{"formula": "hexagonal BaNiCu", "sg": "P-6m2", "xc": "PET-OMat-S (machine-learned potential)", "bulk modulus [GPa]": 48}
{"formula": "orthorhombic CaPtAgGe2", "sg": "F222", "case": "in the unit cell of SrPtAgGe2", "xc": "PBEsol", "remark": "without LO-TO splitting", "highest Γ-point phonon frequency [cm^-1]": 219}
{"formula": "NbVRh2Pt2Zn2", "sg": "C222", "xc": "r2SCAN", "electronic DOS in a window of about ±0.4 eV centered on the Fermi energy [states/eV per atom]": 0.460, "spin polarisation of the electronic states near the Fermi level [%]": 25.18, "frequency of the highest optical mode at Γ in the computed cell [cm^-1]": 260.2, "largest local magnetic moment (spin contribution) [μ_B]": 1.128, "mixing enthalpy with respect to I-4m2 NbRhPtZn and I-4m2 VRhPtZn [meV/atom]": -0.944}
{"formula": "orthorhombic ordered Sn0.125Ge0.25Si0.625", "sg": "Pmm2", "xc": "r2SCAN", "a-axis lattice constant [Å]": 3.979, "lattice parameter b [Å]": 3.982, "cell length c [Å]": 11.30, "ρ [g/cm3]": 3.751, "mean nearest-neighbour distance [Å]": 2.420, "shortest Ge–X distance (X in the first shell) [Å]": 2.412}